At the hybrid DFT (HSE06) level, tetragonal lutetium digermanate shows a computed least direct gap of 5.65 eV, a computed band gap with spin-orbit coupling of 5.64 eV and a computed least direct gap with spin-orbit coupling of 5.64 eV.
At the hybrid DFT (HSE06) level, SrMo3B4O12 in P1 shows a computed least direct gap of 1.12 eV.
At the hybrid DFT (HSE06) level, CsPHS3 in Cm shows a computed least direct gap of 2.94 eV and a computed band gap with spin-orbit coupling of 2.94 eV.
At the hybrid DFT (HSE06) level, C8H8N2O2 in P-1 shows a computed least direct gap of 3.94 eV and a computed band gap with spin-orbit coupling of 3.94 eV.
At the hybrid DFT (HSE06) level, Ho2Te4O11 in C2/c (remark: 4f levels left out) shows a computed least direct gap of 4.72 eV, a computed band gap with spin-orbit coupling of 4.60 eV and a computed least direct gap with spin-orbit coupling of 4.69 eV.
At the hybrid DFT (HSE06) level, FrTcF6 in R-3m shows a computed least direct gap of 1.99 eV.
According to hybrid DFT (HSE06), gadolinium tungstate in C2/c has a computed least direct gap of 5.30 eV and a computed band gap with spin-orbit coupling of 5.21 eV.
At the hybrid DFT (HSE06) level, MnCoS4 in P2_1/c shows a computed least direct gap of 0.55 eV.